Crystal & Symmetry & System & expt. & Theory & Remark & E$_{surf}$ [J/m2] \\
\hline
HfTi$_2$N$_3$(10$\bar{1}$0) slab & P$\bar{3}$m1, No. 164 & thickness t = 5.3 Å & - & DFT (PBEsol) & - & 3.00 \\
hcp nickel(0001) slab & - & thickness t = 8.0 Å & Ni (Fm-3m): mean surface energy 1.94 J/m² (at melting point, in vacuum, zero creep) & PET-OMat-S (machine-learned potential) & - & 1.96 \\
triclinic ruthenium tetraphosphide(010) slab & - & thickness t = 13.2 Å & - & rev-vdW-DF2 & doubtful: it includes the strain energy of another functional's geometry & 1.87 \\
full-Heusler TiFe$_2$Sn(110) slab & - & thickness t = 8.4 Å & - & DFT (LDA) & doubtful: it includes the strain energy of another functional's geometry & 2.43 \\
ScVSi$_4$(110) slab & F222, No. 22 & thickness t = 4.1 Å & - & PET-OMat-S (machine-learned potential) & - & 1.12 \\
wurtzite ZnTe & P63mc & (10-10) surface, 15.1 Å film & ZnTe (F-43m): surface energy 0.56 J/m² ((110) face, fracture energy, fracture experiments) & PET-MAD-S 1.6 (machine-learned potential) & - & 0.31 \\
CaCd$_2$C$_3$N$_6$(010) slab & C2/m, No. 12 & thickness t = 10.7 Å & - & DFT (PBEsol) & - & 0.46 \\
Ba2P & R-3m & (10-11) surface, 11.7 Å film & - & WC & doubtful: it includes the strain energy of another functional's geometry & 0.39 \\
wurtzite cadmium(II) selenide(10$\bar{1}$0) slab & P6$_3$mc, No. 186 & thickness t = 11.2 Å & - & DFT (PBEsol) & - & 0.30 \\
auricupride (AuCu$_3$) & - & (111) surface plane, thickness t = 6.4 Å & - & MACE-MPA-0 (machine-learned potential) & - & 0.98 \\
TiWN(11$\bar{2}$0) slab & P3m1, No. 156 & thickness t = 6.0 Å & - & SevenNet-0 (machine-learned potential) & - & 2.37 \\
AgAl$_3$(010) slab & C2/m, No. 12 & thickness t = 4.4 Å & - & PW91 & doubtful: it includes the strain energy of another functional's geometry & 0.86 \\
LuBa2Cu3O6 & P4/mmm & (101) surface, 7.2 Å film & - & DFT (r2SCAN) & - & 1.00 \\
MoGeSi(110) slab & I4mm, No. 107 & thickness t = 6.9 Å & - & PET-OMat-S (machine-learned potential) & - & 1.69 \\
Ba$_3$Al$_2$Si$_2$(100) slab & Immm, No. 71 & thickness t = 10.6 Å & - & PBE+D3(BJ) & doubtful: it includes the strain energy of another functional's geometry & 0.97 \\
In$_2$AlP$_3$(10$\bar{1}$0) slab & P$\bar{3}$m1, No. 164 & thickness t = 6.5 Å & - & DFT (PBE) & doubtful: it includes the strain energy of another functional's geometry & 0.40 \\
GeSi$_2$N$_4$(010) slab & P2$_1$/m, No. 11 & thickness t = 4.4 Å & - & DFT (PBE) & doubtful: it includes the strain energy of another functional's geometry & 2.50 \\
LiBC (lithium borocarbide) & P6$_3$/mmc, No. 194 & (11$\bar{2}$0) surface plane, thickness t = 8.2 Å & - & DFT (LDA) & doubtful: it includes the strain energy of another functional's geometry & 3.12 \\
WC-type tungsten mononitride(11$\bar{2}$0) slab & - & thickness t = 8.5 Å & - & DFT (PBEsol) & - & 2.02 \\
ordered SrSe$_{0.5}$S$_{0.5}$(110) slab & P4/mmm, No. 123 & thickness t = 12.4 Å & - & PET-OMat-S (machine-learned potential) & - & 0.34 \\
W4Mo & R-3m & (0001) surface, 4.5 Å film & - & EAM (force field) & - & 3.36 \\
Al$_6$As$_2$PSb$_3$(010) slab & Cm, No. 8 & thickness t = 12.5 Å & - & MACE-MPA-0 (machine-learned potential) & - & 0.50 \\
TiPdGe(10$\bar{1}$0) slab & P$\bar{6}$2m, No. 189 & thickness t = 13.2 Å & - & DFT (r2SCAN) & - & 1.71 \\
ZnBi$_2$O$_6$(001) slab & P4$_2$/mnm, No. 136 & thickness t = 9.9 Å & - & DFT (PBE) & - & 1.39 \\